Simulation summary

Sr6Si2SO (C2/m); vdW-DF; E$_{form}$: -1.36 eV per atom
Zr$_{2}$Co$_{2}$Au (P4/mbm); r2SCAN meta-GGA; E$_{form}$: -0.33 eV per atom
ordered CsBa$_{0.5}$Sr$_{0.5}$TeF (P4mm); DFT-LDA; E$_{form}$: -2.35 eV per atom
Ir$_{7}$NiSn$_{2}$Ge$_{2}$ (Cm); DFT (PBEsol); E$_{form}$: -0.06 eV per atom
Mg2ZnHgSe2Te2 (Amm2); DFT (PBEsol); E$_{form}$: -0.65 eV per atom
IrInO$_{4}$ (P2/c); DFT (PBEsol); E$_{form}$: -1.05 eV per atom
BaRh$_{2}$Ge$_{2}$ (I4/mmm); DFT (PBEsol); E$_{form}$: -0.77 eV per atom
Pt$_{6}$CoAl$_{2}$ (Fmmm); SOGGA (remark: doubtful: it includes the strain energy of another functional's geometry); E$_{form}$: -0.55 eV per atom
TiTaGe (P$\bar{6}$2m); DFT (PBEsol); E$_{form}$: -0.53 eV per atom
MnPtS$_{4}$ (P2/m); rev-vdW-DF2 (remark: doubtful: it relaxed to a cell whose proportions differ from the given one's by over 8%); E$_{form}$: -0.55 eV per atom
Ag$_{6}$SiSO$_{8}$ (I4$_{1}$/amd); r2SCAN meta-GGA; E$_{form}$: -1.08 eV per atom
Li₂ThBr₆ (P3̄1m, #162); r²SCAN+rVV10+SOC; E$_{form}$: -2.06 eV per atom